formula & symmetry & case & method & remark & surface energy γ [J m-2] \\
\hline
SrCuGe & P63/mmc, No. 194 & (11-20) surface, film thickness 8.3 Å & PET-OMat-S (machine-learned potential) & - & 0.87 \\
Co5CuGa4 & P4/mmm, No. 123 & (110) surface, film thickness 4.0 Å & DFT-HSE06 & doubtful: it includes the strain energy of another functional's geometry & 0.77 \\
SrCo2Ga5 & Immm, No. 71 & (100) surface, film thickness 5.9 Å & HSE12 & doubtful: it includes the strain energy of another functional's geometry & 1.23 \\
Ti2Ru3Ga & P4/mmm, No. 123 & (101) surface, film thickness 11.5 Å & HSE12s & doubtful: it includes the strain energy of another functional's geometry & 3.08 \\
La2AgSi & P21/m, No. 11 & (010) surface, film thickness 6.6 Å & DFT-HSE06 & doubtful: it includes the strain energy of another functional's geometry & 0.91 \\
La2Ni2Au & Cmmm, No. 65 & (100) surface, film thickness 7.8 Å & DFT-PBEsol & - & 1.29 \\
CdGaNO & Pca21, No. 29 & (100) surface, film thickness 11.6 Å & SevenNet-l3i5 (machine-learned potential) & - & 1.00 \\
K2NaRhF6 & Fm-3m & (110) surface, 11.8 Å film & DFT-PBEsol & - & 0.44 \\
Ti4C2O & C2/m, No. 12 & (001) surface, film thickness 4.6 Å & MACE-MPA-0 (machine-learned potential) & - & 2.10 \\
La2RhSn4 & Amm2, No. 38 & (110) surface, film thickness 8.1 Å & HSE12s & doubtful: it includes the strain energy of another functional's geometry & 1.01 \\
Y8IrZn2 & C2/m, No. 12 & (110) surface, film thickness 9.6 Å & PET-OMat-S (machine-learned potential) & - & 0.86 \\
RhPt & P4/nmm, No. 129 & (100) surface, film thickness 10.9 Å & DFT-PBEsol & - & 2.61 \\
Ti2NbRu6Al3 & P-3m1, No. 164 & (10-10) surface, film thickness 11.1 Å & DFT-HSE06 & doubtful: it includes the strain energy of another functional's geometry & 2.86 \\
HfAg & P4/nmm, No. 129 & (001) surface, film thickness 19.6 Å & GAM & - & 3.30 \\
Ir8Cu & I4/mmm, No. 139 & (100) surface, film thickness 8.1 Å & r²SCAN+SOC & doubtful: it includes the strain energy of another functional's geometry & 3.01 \\
La5Ag4Cu & P4/mmm, No. 123 & (110) surface, film thickness 10.4 Å & DFT-PBEsol & - & 0.83 \\
LaRhSn & P-62m & (10-10) surface, 6.4 Å film & r²SCAN+SOC & doubtful: it includes the strain energy of another functional's geometry & 1.10 \\
MnO2 & Fd-3m & (001) surface, 8.0 Å film & DFT-HSE06 & not the ground state & 1.15 \\
Ca3InO & P63/mmc, No. 194 & (11-20) surface, film thickness 6.8 Å & DFT-HSE06 & doubtful: it includes the strain energy of another functional's geometry & 0.83 \\
CsRb4I5 & R-3m, No. 166 & (11-20) surface, film thickness 7.8 Å & DFT-r2SCAN & - & 0.18 \\
Al2MoO6 & P42/mnm, No. 136 & (001) surface, film thickness 12.9 Å & DFT-r2SCAN & - & 1.56 \\
Pd2NiF8 & C2/m & (100) surface, 8.9 Å film & MACE-MPA-0 (machine-learned potential) & not the ground state & 0.99 \\
Pd2AuSn4 & R-3m, No. 166 & (10-11) surface, film thickness 11.2 Å & r²SCAN+rVV10 & doubtful: it includes the strain energy of another functional's geometry & 0.86 \\
Lu2Zr2O7 & C2/m & (110) surface, 5.4 Å film & HISS & doubtful: it includes the strain energy of another functional's geometry & 1.25 \\